Simulation summary

optB88-vdW predicts that Te_Se (next to 3 W) in TaWS2Se2 (space group R3m) (1 in 8) (remark: doubtful: it includes the strain energy of another functional's geometry) has a ΔE_sub of 0.78 eV.

MS-B86bl gives O_i (q = 0) in Sc5Al3N8 (space group P4mm) (32-atom cell) a calculated largest E_g near the Fermi energy of 0.665 eV and a calculated E_gap (HOMO-LUMO) of 0.665 eV.